Calculated properties

## GaMe3 adsorbed on Si0.5Ge0.5(100), with OH on each dimer's Si and H on its Ge, on alternate sides of the row, non-dissociative adsorption, θ = 0.82 nm⁻²
ωB97M-V//r²SCAN+rVV10 results
remark: not checked against measurements; one random arrangement of the alloy
adsorption energy (negative if bound): -1.04 eV

## CpH adsorbed on Ni/Si-terminated NiSi(111)
r²SCAN+rVV10//rev-vdW-DF2 results
remark: the same calculation in rev-vdW-DF2 missed its lab check
adsorption energy (negative if bound): -2.30 eV
formation energy (against CH4(g) and H2(g)): 4.46 eV

## MoCl5 adsorbed on OH-terminated amorphous SiO2 (4.1 OH nm⁻²), non-dissociative adsorption, θ = 0.69 nm⁻²
HSE06-D3//r²SCAN+rVV10 results
remark: the same calculation in r2SCAN+rVV10 missed its lab check; one small patch, and a learned potential made the glass; the surface is metastable, as it has a lower form
adsorption energy (negative if bound): -1.05 eV

## RuF3/Ru(0001)
r²SCAN+rVV10//rev-vdW-DF2 results
remark: the same calculation in rev-vdW-DF2 missed its lab check; some starts fell apart, so it may be short-lived
adsorption energy (negative if bound): -4.55 eV
formation energy (against Ru(s), HF(g) and H2(g)): -0.53 eV

## SiMe3(OH) adsorbed on bare Si(100), with buckled dimers (p(2×2)), non-dissociative adsorption, θ = 0.85 nm⁻²
HSE06-D3//r²SCAN+rVV10 results
remark: the same calculation in r2SCAN+rVV10 missed its lab check; at best metastable, as a reacted form is lower in r2SCAN+rVV10
adsorption energy (negative if bound): -1.50 eV

## acetic acid adsorbed on fluorinated monoclinic HfO2(001), with 7.6 bridging F per nm², non-dissociative adsorption, θ = 0.95 nm⁻²
r²SCAN+rVV10 results
remark: not checked against measurements; one of several forms of this termination; the surface is metastable, as it has a lower form
adsorption energy (negative if bound): -1.71 eV

## SF4 on the bare cobalt (0001) surface, non-dissociative adsorption, θ = 1.19 nm⁻²
r²SCAN+rVV10 results
remark: this method missed its lab check; at best metastable, as a reacted form is lower in r2SCAN+rVV10
adsorption energy (negative if bound): -0.97 eV

## Ti(C5Me5)(OMe)3 adsorbed on bare Cu(111), non-dissociative adsorption, θ = 0.67 nm⁻²
rev-vdW-DF2 results
remark: the same calculation in r2SCAN+rVV10 missed its lab check
adsorption energy (negative if bound): -1.05 eV

## Ta(CH3)3Cl2/TaSi2(10-12) (Si-terminated)
rev-vdW-DF2 results
remark: this method missed its lab check
adsorption energy (negative if bound): -1.25 eV
formation energy (against Ta(s), CH4(g), HCl(g) and H2(g)): -0.37 eV

## PEt3 adsorbed on hydroxylated α-Al2O3(0001), with 15.3 bridging OH per nm², non-dissociative adsorption, θ = 0.73 nm⁻²
RPBE-D3//r²SCAN+rVV10 results
remark: not checked against measurements
adsorption energy (negative if bound): -0.80 eV

## Zr(NEtMe)4 adsorbed on bare anatase TiO2(101), coverage 0.52 per nm², intact
r²SCAN+rVV10 results
remark: not checked against measurements; partly dissociated, with a bond stretched by over 18%
adsorption energy (negative if bound): -3.27 eV

## H2S adsorbed on amorphous Si3N4 with 4.3 NH2 and 4.3 NH per nm², non-dissociative adsorption, θ = 0.86 nm⁻²
ωB97M-V//r²SCAN+rVV10 results
remark: not checked against measurements; one small patch, and a learned potential made the glass; the surface is metastable, as it has a lower form
adsorption energy (negative if bound): -0.45 eV